Simulation summary

According to LAK on r²SCAN geometries, an H atom (neighbours Ga at 1.55 Å (which has 5 O); nearest O at 2.29 and 2.46 Å) at interstitial H (charge -1; as H on metal; nearest metals Ga at 1.6 Å, Ga at 2.8 Å, Ga at 2.9 Å, Ga at 3.0 Å and Ga at 3.2 Å) in Ga₂O₃ (amorphous) (remark: such values missed their lab check, which had only other elements; a learned potential made the glass; usually not the lowest form at this charge) has a ²H quadrupole coupling constant C_Q of 0.078 MHz and an EFG asymmetry parameter η of 0.08. According to r²SCAN+rVV10, the reaction Hf-O + HF → Hf-F + H-O of one molecule with one Hf-O bond in amorphous phase of La₂Hf₂O₇ (at one 2.03 Å bond chosen for a low-energy saddle point, where the Hf under attack has 6 O neighbours and the leaving O has 1 Hf and 3 La, its other bonds lying at 87°, 95° and 96° to this one) (remark: a learned potential made the glass; the molecule falls apart with no barrier; the attacked bond doesn't fully break) has a calculated product-state energy gap of the cell at the Gamma point of 4.38 eV. At the HSE06 ΔSCF level, an O atom (bonded to 1 H at 1.00 Å, 1 Zn at 2.00 Å and 2 In at 2.12 to 2.49 Å; bonded to the added H; 6.6 Å into the amorphous In3GaZn2O8 from the other interface) at W on In's site with added H (charge +3; spin moment 1 μB; 7.0 Å into the amorphous In3GaZn2O8 from the interface) in a stack of amorphous In₃GaZn₂O₈ with an amorphous Al₂O₃ overlayer (remark: atoms' shifts narrowly missed their lab check; one small model of the interface; the mean of any spin-split line; includes a wider rearrangement of the stack) shows an O 1s binding energy shift with respect to the same atom without the defect of 2.70 eV. According to HSE06-D3(BJ) on r²SCAN+rVV10 geometries, a bilayer of H-WSTe (Te-W-S from the bottom) on H-WSTe (S-W-Te from the bottom) in AbA BcB stacking (stacking notation starts at the bottom, capitals mark anions) (remark: not checked against measurements) has an electrostatic potential step Δφ across the slab (vacuum above minus below) of -16.8 mV. At the r²SCAN+rVV10 level, the band of the torsion of CH3 bonded to C (mixed with the Hf-N stretch of N bonded to two C and Hf; one mode per cell) at the reacting site before the step (O)2Hf(NEtMe)2* + H2O → (O)2Hf(NEtMe)(OH)* + HNEtMe (earlier: Hf(NEtMe)4 binds at O-H and loses NEtMe as HNEtMe, then the grafted group loses NEtMe as HNEtMe to another O-H) on amorphous SiO₂ surface carrying 4.1 × 10¹⁴ OH/cm² (cell covering 1.5 square nanometres) (remark: not checked against measurements; one small patch, and a learned potential made the glass; less sure, as it couples to atoms that were held) shows an absolute IR intensity A per cell (E-field perpendicular to the surface) of 0.1 km/mol. At the DFT-HSE06 level, F on O's site next to Ga on Zr's site in monoclinic ZrO2 [P21/c] (charge -1, spin 1/2, on the O site with 3 Zr at a mean 2.09 Å, about C1 symmetry, nucleus: O with 2 Zr at 2.03 to 2.06 Å and 1 Ga at 2.07 Å, 2.07 Å from the atom with the most spin) (remark: this charge is never the stable one) shows a smallest-magnitude principal value of the ¹⁷O hyperfine tensor of -32.4 MHz, an intermediate-magnitude principal value of the ¹⁷O hyperfine tensor of -32.7 MHz, a ¹⁷O A-tensor eigenvalue of largest magnitude of -49.5 MHz and an A_iso^core(¹⁷O) of 3.89 MHz. According to rev-vdW-DF2//r²SCAN+rVV10, RuO₄ adsorption on fluorinated rutile-phase SnO₂(110) (4.7 F_t and 4.7 F_br per nm²) (undissociated, 0.78 molecules/nm²) (remark: not checked against measurements; depends on the slab's thickness) has an adsorption energy (negative if bound) of -0.29 eV. At the r²SCAN ΔSCF on r²SCAN+rVV10 geometries level, an N atom (bonded to 2 C and Ta, and to Ga of the surface) of intact adsorbed Ta(NMe2)5 on non-crystalline InGaZnO₄ carrying 6.9 OH per nm² of surface (at a coverage of 0.86/nm²) (remark: not checked against measurements; one small patch, and a learned potential made the glass; the surface is metastable, as it has a lower form; at best metastable, as a reacted form is lower) shows a nitrogen 1s core-level binding-energy shift relative to N bonded to 2 C and Ta in gaseous Ta[N(CH3)2]5, mean of 5 atoms of this kind of 0.08 eV, a ground-state (initial-state) contribution to the N 1s binding-energy shift relative to N bonded to 2 C and Ta in gaseous Ta(NMe2)5, averaged over 5 such atoms of 0.93 eV and a screening part of the nitrogen 1s chemical shift, ref. N bound to 2 C and Ta in gaseous PDMAT, averaged over 5 such atoms of -0.85 eV. According to DD-PBE0 on HSE06 geometries, Cl on O's site next to Si on Al's site in α-Al2O3 [R-3c] (charge +1, spin 1/2, about C1 symmetry, nucleus: Cl with 3 Al at 2.12 to 2.23 Å and 1 Si at 2.38 Å, part of the defect, 2.38 Å from the atom with the most spin) (remark: this charge is never the stable one; the sign means little, as η is near 1) has an eQV_zz/h for ³⁵Cl of 14.1 MHz. At the r²SCAN-D4//ωB97X-D3(BJ) level, gaseous ZrCl3(dmae) (name: trichloro(2-dimethylaminoethoxo)zirconium) (remark: not checked against measurements) shows a vertical ionisation energy (VIE) of 9.57 eV, an adiabatic ionization potential with rearrangement of the cation of 8.10 eV, a VEA of 0.33 eV, an adiabatic electron affinity (EA_a) of 0.75 eV and an anion vertical detachment energy of 1.17 eV. At the LAK on r²SCAN+rVV10 geometries level, 2H-phase MoSe₂ (P63/mmc) with 4.17% Re-for-Mo substitution (dopant concentration 6.7×10²⁰ cm⁻³) (bulk layered material, ordered neutral dopants, lattice constants fixed at pristine r2SCAN+rVV10 values, SOC neglected) (remark: not checked against measurements) shows a Fermi energy referenced to the CBM (RBA, dopant-free host, same electron density) of 0.130 eV and a rigid-band density of states at the Fermi level of the undoped host at the same electron concentration of 8.2e+21 per eV per cm³. According to HSE06 on r²SCAN geometries, a Ga atom (neighbours O at 1.78, 1.91 and 1.92 Å; H at 1.59 Å; nearest metal Ga at 2.97 Å; 1.59 Å from the defect) at an O vacancy holding one H (charge +1; as H on metal; the missing O was bonded to 4 Ga; nearest metals Ga at 1.9 Å, Ga at 2.2 Å, Ga at 2.3 Å, Ga at 2.5 Å and Ga at 3.3 Å) in amorphous indium-gallium oxide (1:5 In:Ga) (remark: such values missed their lab check; a learned potential made the glass) has a ⁷¹Ga C_Q of 30.5 MHz and an EFG asymmetry parameter η of 0.74. According to optB88-vdW//rev-vdW-DF2, surface-bound C₂H₆ on aluminum-terminated NiAl(100) (remark: the same calculation in rev-vdW-DF2 missed its lab check) has an adsorption energy E_ads (negative = bound) of -0.23 eV and a formation energy (reference species: CH₄(g), H₂(g)) of 0.49 eV. At the DFT-HSE06 level, interstitial H near the interface of Al2O3 on In-terminated InP(001) (0.5 Å into the amorphous Al2O3 from interface 2, the lower cation-terminated (001) face of InP against Al2O3, bonded to 1 O at charge +1) (remark: one site in one model) shows a net spin magnetic moment in charge state +1 of 0.00 Bohr magnetons, a minimum bond length at the H atom (H–O bond), charge state +1 of 0.955 angstrom and an intrinsic atomic orbital (IAO) partial charge of H in charge state +1 of 0.37 e. According to r²SCAN+rVV10//rev-vdW-DF2, Al(CH₃)₃* → Al(CH₃)₂* + CH₃* on the (110) face of RhAl, Al/Rh-terminated, with 3.0 PF₃ nm⁻² preadsorbed (1.01 nm² of surface per periodic cell) (remark: the same calculation in rev-vdW-DF2 missed its lab check on clean surfaces' barriers; the clean surface's value is doubtful) has a transition-state destabilization relative to the clean surface, both energies referenced to the gas (positive = less stable) of 0.18 eV. At the r²SCAN+rVV10//rev-vdW-DF2 level, the reaction Co(tmeda)Cl2(g) + 1/2 Si2H6(g) → Co(s) + CH3N(CH3)CHCHN(CH3)CH3(g) + SiCl2(g) + 5/2 H2(g) (tmeda: tetramethylethylenediamine) (remark: this method missed its lab check, putting depositions too far uphill) shows a ΔE_rxn (electronic) of 2.71 eV, a thermodynamic driving force as ΔG of reaction at 200 °C, each gas at 1 bar of 0.38 eV, a thermodynamic driving force as ΔG of reaction at 300 °C, each gas at 1 bar of -0.02 eV and a thermodynamic driving force as ΔG of reaction at 400 °C, each gas at 1 bar of -0.43 eV. According to harmonic transition-state theory on r²SCAN+rVV10//rev-vdW-DF2, the reaction Al(iPr-amd)Cl* → Al(iPr-amd)* + Cl* on Al-terminated Ni2Al3(10-11) (iPr-amd: N,N'-diisopropylacetamidinate) (remark: the same calculation in rev-vdW-DF2 missed its lab check on barriers) has a log10 of the forward rate coefficient in s⁻¹ at 200 °C of 2.0, a log10 of the forward rate coefficient in s⁻¹ at 300 °C of 4.1, a log10 of the forward rate coefficient in s⁻¹ at 400 °C of 5.6 and a log10 of the reverse rate coefficient in s⁻¹ per surface site at 300 °C, for unit coverages of the reacting species of 6.5. At the r²SCAN+rVV10 level, trimethylgallium adsorbed on an adsorbate-free Nb(110) surface (undissociated, 0.81 molecules/nm²) (remark: this method missed its lab check; at best metastable, as a reacted form is lower in r2SCAN+rVV10) shows an adsorption energy (negative if bound) of -1.97 eV. According to HSE06 on r²SCAN geometries, the Ga recoil in InGaAs₂ (CuAu-ordered zinc-blende lattice, recoiling atom coordinated by 4 As, 144-atom supercell at 0 K, launched along [0.33 -1 -0.5] (25° from the nearest bonded neighbour), 1.0 Å impact parameter on the As atom 2.3 Å ahead, one trajectory, recoil energy 11.9 eV) (remark: not checked against measurements) has a total formation energy of the relaxed residual defects of 3.60 eV. At the RPBE on rescaled r²SCAN geometries level, a free-standing 2.04 nm diameter [100] nanowire of Ir [Fm-3m] (88 atoms per repeat, 300 K, current along the wire) (remark: not checked against measurements) shows a ballistic conductance at E − EF = -0.2 eV of 34.8 G₀, a ballistic conductance at E − EF = -0.1 eV of 35.1 G₀, a ballistic conductance at E − EF = +0.1 eV of 32.1 G₀ and a ballistic conductance at E − EF = +0.2 eV of 39.0 G₀. At the optB86b-vdW on r²SCAN geometries level, In on the Nb site in Nb₄N₃ [I4/mmm, no. 139] (most favorable crystallographically distinct site, rich conditions limited only by the pure elements or spontaneous vacancies, no other intermetallics or compounds included) (remark: not checked against measurements) shows a dissolution energy of In from bulk In (Nb-rich) of 3.64 eV and a dissolution energy of In from bulk In (N-rich) of 1.63 eV. At the r²SCAN+rVV10 level, a C atom (bonded to 3 H and C; one of 2 alike) of intact adsorbed acetylacetone (enol) on bare Ta(110) slab (at a coverage of 0.81/nm²) shows a length of the shortest carbon–hydrogen bond of 1.09 angstrom, a longest C–H bond length of 1.10 angstrom, an interatomic distance between bonded C atoms of 1.50 angstrom and a height relative to the topmost heavy atom of the surface before adsorption of 3.4 angstrom. According to DFT-r2SCAN, an O atom (bonded to 3 In; 2.94 Å from the defect) at interstitial H (charge -1; as H on metal; nearest metals In at 1.9 Å, In at 2.7 Å, In at 2.9 Å, In at 3.1 Å and In at 3.2 Å) in In₂O₃ (amorphous) (remark: not checked against measurements; a learned potential made the glass; usually not the lowest form at this charge; without the cell's charged background, about 0.2 eV higher per unit of positive charge; with the core hole its sign may differ) has an initial-state O 1s core-level binding energy shift relative to the O average in the defect-free film of -0.64 eV and an initial-state chemical shift of the O 1s XPS binding energy from the same atom's defect-free value of -0.24 eV. At the DFT-r2SCAN level, Au on C's site in Mo2C [Pbcn] shows a Bader charge on Au of -1.06 e, a local magnetic moment on Au of 0 Bohr magnetons, a relaxation volume ΔV_rel of 17.8 Å³, a d_min(Au-Mo) of 2.40 angstrom and a d_min(Au-C) of 2.83 angstrom. According to r²SCAN on r²SCAN+rVV10 geometries, an N atom (in H3N2; bonded to 2 H and N, and to Cu of the surface) of the adsorbed product of the step N2H4 → NHNH2* + H* (N2H4 dissociates at a bond to H) on bare Cu(110) slab (at a coverage of 0.93/nm²) (remark: the product may have lower forms) has a Bader charge on N in the ground state of -0.82 e, a Bader charge of N with the core hole (hole charge included) of -0.98 e and a ΔN_Bader of the adsorbate (core-hole state minus ground state, overestimates charge transfer) of 0.56. According to harmonic transition-state theory on r²SCAN+rVV10//rev-vdW-DF2, the reaction SiH3N(CH3)2* → N(CH3)2* + SiH3* on Si-terminated MnP-type RhSi(011) (axes b < a < c) precovered with 3.8 N(CH3)2 per nm² (1.58 nm² of surface per periodic cell) (remark: the same calculation in rev-vdW-DF2 missed its lab check on clean surfaces' barriers; an adsorbed state may be short-lived; it may split as it lands; the layer rearranges into a higher form than its reference, and a lower one may exist; only an estimate, as no saddle converged; may be too fast, as any rise to the separated fragments isn't counted) has a log10 of the forward rate coefficient in s⁻¹ at 200 °C of 10.0, a log10 of the forward rate coefficient in s⁻¹ at 300 °C of 10.2 and a log10 of the forward rate coefficient in s⁻¹ at 400 °C of 10.3. At the RPBE + harmonic transition-state theory on rescaled r²SCAN geometries and vibrations level, an excess chlorine atom in a-Ru₇₂B₂₈ (averaged over the simulated samples, no tunneling contribution) (remark: not checked against measurements; a most stable site has a host atom moved to another place, and a lower one may have been missed; one hop may have a higher saddle; mostly host atoms move at a saddle, so the prefactor is poor; leaves out a cell with no converged saddle; for H in metallic glasses such barriers are mostly above the measured ones; a learned potential made the glass; may be off by several orders of magnitude) shows a decadic logarithm of the 25 °C diffusion constant in m²/s of -47.9, a decadic logarithm of the 100 °C diffusion constant in m²/s of -39.7 and a decadic logarithm of the 400 °C diffusion constant in m²/s of -25.1. According to optB88-vdW//rev-vdW-DF2, Ru(Me-amd)2(CO)2 adsorbed on Ru(0001) precovered with 10.1 H per nm² (1.59 nm² cell, Me-amd: N,N'-dimethylacetamidinate) (remark: the same calculation in rev-vdW-DF2 missed its lab check on clean surfaces; the search may have missed a lower arrangement of the layer) has an adsorption energy E_ads (negative = bound) of -3.57 eV and an adsorption energy penalty vs. the clean surface (positive = weaker binding) of 1.05 eV. According to r²SCAN+rVV10, the reaction Ti(tfac)4* + 4 H* (on O) → Ti vacancy holding 4 H + Ti(tfac)4(g) (tfac = trifluoroacetylacetonate) at a top Ti atom (originally bonded to 5 O) on clean (101) surface of anatase TiO₂ (simulation cell with a 1.55 nm² cross-section parallel to the surface) (remark: not checked against measurements; a state may be metastable; crowded by its periodic images) has a desorption energy (E_des) of the etch product of 3.41 eV. According to rev-vdW-DF2//r²SCAN+rVV10, the etch step ClF3(g) → ClF2 (on a further N) + F (on the site's own Si), with none of the surface's bonds parted (the first reaction of ClF3 near the Si-N back bond of (*N)SiF3; once the site has reacted with 2 HF) on amorphous Si₃N₄ with F and NH surface densities of 4.3 and 4.3 nm⁻², respectively (r(Si–F) 1.57, 1.58 and 1.58 Å, r(Si–N) 1.67 Å in the initial state, 1.16 nm² cell) (remark: r2SCAN+rVV10 missed its lab check on barriers; another bond may react more easily; its edge-sharing tetrahedra may be unusually reactive; one patch of a glass that a learned potential made; one site of one small amorphous model; the product is barely a minimum; the surface is metastable, as it has a lower form) has a backward activation energy Ea,b of -0.02 eV. According to ωB97X-D3(BJ), the gas-phase ligand exchange between Nb(N(CH₃)₂)5 and SiH₂Cl₂ giving Nb(N(CH₃)₂)4Cl and SiH₂ClN(CH₃)₂ has an entropy of the singlet transition state relative to the separated reactants at 298 K and 1 bar of -224.1 J/(mol K) and a zero-point vibrational energy contribution to the enthalpy of activation from separated reactants along the singlet path of 17.3 kJ mol⁻¹. According to ωB97X-D3(BJ), the homogeneous gas reaction in which RuH₂F₃ and AlH₃ swap ligands to yield RuH₃F₂ and AlH₂F (remark: a species has a lower, rearranged form; a species is a high-lying doublet, not what would really form) has a Ru–F interatomic distance for the bond that reacts in the first reactant of 1.80 angstrom, a Mayer's bond order for the reacting ruthenium-fluorine bond in the first-listed reactant of 0.85 and a Hirshfeld partial charge on the Ru atom of the first reactant of 0.71 e.